DFT results

| compound | system | functional | remark | ¹⁷O NMR quadrupolar coupling parameter C_Q [MHz] | EFG asymmetry parameter η |
|---|---|---|---|---|---|
| low-density a-InGaZnO4 model with ρ = 5.24 g·cm⁻³ | O atom (neighbours Ga at 1.82 Å (which has 4 O), Zn at 1.94 Å (3 O), Zn at 1.96 Å (4 O); 2.62 Å from the defect) at interstitial H (charge -1; as H on metal; nearest metals Zn at 1.7 Å, Zn at 1.8 Å, Zn at 2.9 Å, In at 3.0 Å and Ga at 3.6 Å) | r2SCAN meta-GGA | such values missed their lab check; a learned potential made the glass; usually not the lowest form at this charge; includes a lasting rearrangement of the glass; the sign means little, as η is near 1 | 3.82 | 0.90 |